Computed values

Compound  Space group  Functional  Unit-cell edge length a [Å]  Unit-cell parameter c [Å]
SrRhCoO6  P312, no. 149  r²SCAN  5.006  5.387